Computed values

Within r²SCAN+rVV10, the band of the symmetric C-H stretch of CH3 bonded to Si (the higher in wavenumber of 2 such; one mode per cell) at the reacting site after the step SiMe2(NMe2)2 → SiMe2(NMe2)* + NMe2* on adsorbate-free monoclinic HfO₂(-111) (supercell cross-section 1.3 nm²) (remark: such values missed their lab check in r2SCAN+rVV10; the product may have lower forms) is found to have a harmonic normal-mode frequency of 3012 cm-1, an anharmonic frequency (Morse estimate) of 2885 cm-1 and a harmonic vibrational frequency upon H-to-D isotopic substitution of 2165 cm-1.
the Al(CH₃)₂Cl–F bond-breaking step Al(CH₃)₂ClF* → Al(CH₃)₂Cl* + F* on Al-terminated D023-ZrAl₃(110) was studied in harmonic transition-state theory on rev-vdW-DF2 (remark: this method missed its lab check on barriers), where its 200 °C forward rate constant, log10(k/s⁻¹) equals 3.2, its 300 °C forward rate constant, log10(k/s⁻¹) equals 4.9, its 400 °C forward rate constant, log10(k/s⁻¹) equals 6.1 and its log10 of the reverse rate coefficient in s⁻¹ per surface site at 300 °C, for unit coverages of the reacting species equals 6.3.
The reaction O-H* + O-Mn(iPr-amd)* → (O)2Mn* + HiPr-amd (later ligand exchange; following O-H* + Mn(iPr-amd)2 → O-Mn(iPr-amd)* + HiPr-amd; the grafted Mn is bonded to one O and one OH of the surface; iPr-amd = N,N'-diisopropylacetamidinato) on a-SiO₂ with 4.1 OH/nm² (periodic surface cell, 1.45 nm²) was studied in HSE06-D3(BJ)//r²SCAN+rVV10 (remark: not checked against measurements; a second program differs on some of this step's energies; one patch of a glass that a learned potential made), where its reaction energy ΔEr to the isolated products equals 1.52 eV, its reaction energy to the adsorbed products, before desorption equals -0.39 eV and its ΔE_des of the gaseous product equals 1.92 eV.
The band of the antisymmetric N-C stretch of CH3 bonded to N (the highest in wavenumber of 3 such; one mode per cell) at the reacting site after the step HfCp(NMe2)3 → Hf(C5H5)(NMe2)2* + NMe2* on bare buckled-dimer Si(100)-p(2×2) surface (supercell cross-section 1.2 nm²) was studied in rev-vdW-DF2 (remark: the product may have lower forms), where its harmonic normal-mode frequency equals 1156 cm-1.